DFT results

Calculations on Al3GaInAs5 (space group Cm) with PBEsol yield a hole effective mass (harmonic mean over directions) of 0.346 m_e, a polycrystalline shear modulus in the Voigt-Reuss-Hill approximation of 37.01 GPa, a Young's modulus E in the Hill approximation of 93.98 GPa, a frequency of the highest optical mode at Γ in the computed cell of 358.6 cm^-1, a mixing energy relative to Ga2Al3As5 and In2Al3As5 in the Imm2 structure of 1.832 meV per atom and an isotropic Poisson ratio (VRH) of 0.270.